DFT results

With MACE-MPA-0 (machine-learned potential), we obtain for orthorhombic GaTlOSe [Pmm2, #25] a bulk modulus B0 of 45 GPa.

Calculations on rhombohedral ordered Cd0.75Mg0.25S0.75Se0.25 [R3m, #160] with GGA-PBEsol yield a bulk modulus B0 of 58 GPa.

Calculations on CdZnS2 [P3m1] with GGA-PBEsol yield a bulk modulus B0 of 67 GPa.

With PET-MAD-S 1.6+D3(BJ) (machine-learned potential), we obtain for monoclinic GaB5N5P [Cm, #8] a bulk modulus B0 of 79 GPa.

Calculations on rhombohedral ScCsPBr [R3m, #160] with GGA-PBE yield a bulk modulus B0 of 31 GPa.

When GaAs (F-43m) is measured, the bulk modulus is 75.5 GPa (300 K, adiabatic). Calculations on 2H-gallium(III) arsenide with PET-MAD-S 1.6+D3(BJ) (machine-learned potential) yield a bulk modulus B0 of 66 GPa.

With DFT-LDA, we obtain for CdSnGe2O4 [I4mm] a bulk modulus B0 of 76 GPa.

With DFT-LDA, we obtain for rhombohedral niobium rhenium sulfide (Nb3ReS8) [R3m, #160] a bulk modulus B0 of 66 GPa.